{"compound": "h-boron nitride", "space_group": "No. 194", "system": "nitrogen–boron divacancy (V_N–V_B), at the measured lattice, charge -1, spin 1/2, about C2v symmetry, nucleus: B with 3 N at 1.39 to 1.47 Å, 1.39 Å from the atom with the most spin, mean of 2 alike", "method": "r²SCAN on HSE06 geometries", "¹¹B quadrupolar coupling constant CQ [MHz]": 3.64, "spin density integrated over the atom's Voronoi cell [electrons]": -0.005}